Simulation summary

- Cs2Mn3Se4 (space group Ibam), Bi_Mn (site 1 of 2), substituted fraction x = 1/12: PBEsol (remark: not the ground state; doubtful: it relaxed to a cell whose proportions differ from the given one's by over 8%) ΔE_sub 0.74 eV